DFT results

At the r2SCAN meta-GGA level, AuKCsP (P2₁/m, #11) (P = 1 GPa) shows a lowest q = 0 optical phonon frequency ν_opt (minus sign if imaginary) of 37.72 cm^-1.

At the r2SCAN meta-GGA level, Ag₄PdNi (Pmmm, #47) shows a lowest q = 0 optical phonon frequency ν_opt (minus sign if imaginary) of 53.44 cm^-1.

At the CHGNet 0.3.0 (machine-learned potential) level, Ni₂ZrP₂ (I4/mmm, #139) (+0.5% equibiaxial strain in (100)) shows a lowest q = 0 optical phonon frequency ν_opt (minus sign if imaginary) of 48.81 cm^-1.

At the HSE06 hybrid DFT level, chalcopyrite zinc tin arsenide (-0.8% uniaxial deformation along [001]) shows a lowest q = 0 optical phonon frequency ν_opt (minus sign if imaginary) of 66.03 cm^-1.

At the DFT (PBEsol) level, ZnRhZr₂ (Fm3̄m, #225) shows a lowest q = 0 optical phonon frequency ν_opt (minus sign if imaginary) of 75.77 cm^-1.

At the EAM (force field) level, AlCu₄Ti (Cmmm, #65) shows a lowest q = 0 optical phonon frequency ν_opt (minus sign if imaginary) of -54.30 cm^-1.

According to PET-OMat-S (machine-learned potential), Al₂TeS (R3m, #160) (fixed Ga₂TeS cell) has a lowest q = 0 optical phonon frequency ν_opt (minus sign if imaginary) of 87.30 cm^-1.

At the r2SCAN meta-GGA level, Ga₃AgAs₂S₂ (P4̄m2, #115) shows a lowest q = 0 optical phonon frequency ν_opt (minus sign if imaginary) of 39.61 cm^-1.

At the PBEsol+D3 level, BiLi₄RbCsSb (Pmm2, #25) (P = 8 GPa) shows a lowest q = 0 optical phonon frequency ν_opt (minus sign if imaginary) of 55.89 cm^-1.

According to r2SCAN meta-GGA, niobium arsenide (NbAs) (I4₁md, #109) ((100) biaxial strain, ε_∥ = +2.4%, ε_⊥ = 0) has a lowest q = 0 optical phonon frequency ν_opt (minus sign if imaginary) of 138.6 cm^-1.

According to r2SCAN meta-GGA, LaGeTaO₆ (P3̄1c, #163) has a lowest q = 0 optical phonon frequency ν_opt (minus sign if imaginary) of 75.55 cm^-1, an average ε_∞ of 4.055, a direction-averaged n(0) of 2.014 and a birefringence (n_e − n_o) of -0.122.

According to MACE-MPA-0 (machine-learned potential), PdNbGe (I4/mmm, #139) has a lowest q = 0 optical phonon frequency ν_opt (minus sign if imaginary) of 71.83 cm^-1.